First-principles data

At the GGA-PBEsol level, ordered KTa0.5Nb0.5O3 (space group No. 38) shows a cell volume per atom of 12.7 Å^3/atom. At the MACE-MPA-0 (machine-learned potential) level, ScPtAgGa (space group F-43m) shows a cell volume per atom of 17.1 Å^3/atom.